Computed values

Within GGA-PBEsol, the solute Ge on the (100) surface of Cu (Fm-3m) (unreconstructed, with the step along [011], on the vicinal (9 -1 1) surface with terraces 11.4 Å wide, one Ge per 7.6 Å of step, with Ge attached to the step as an adatom) is found to have a height h above the ideal (unrelaxed) step edge of -0.12 Å, a lateral distance from the unrelaxed step edge (positive towards the lower terrace) of 2.47 Å and a minimum Ge-Cu distance of 2.43 Å.